{"formula": "SnGe4SeTe4", "sg": "Cm", "xc": "rVV10", "remark": "doubtful: it relaxed to a cell whose proportions differ from the given one's by over 8%", "theoretical band gap [eV]": 0.62}
{"formula": "HfZrNb2O8", "sg": "Pmm2", "case": "+1% biaxial strain in the (001) plane, other dimensions held", "xc": "GGA-PBEsol", "theoretical band gap [eV]": 0.00}